[r2SCAN] RhPt2Pd8 (C2/m): average volume per atom = 15 Å³ per atom
[r2SCAN+SOC] Hf₂TiMo₉ (Immm, #71): average volume per atom = 16 Å³ per atom
[r2SCAN] TiMnSb (Pnma, #62) (remark: doubtful): average volume per atom = 18 Å³ per atom
[r2SCAN] FePd₂Cu (I4/mmm, #139): average volume per atom = 14 Å³ per atom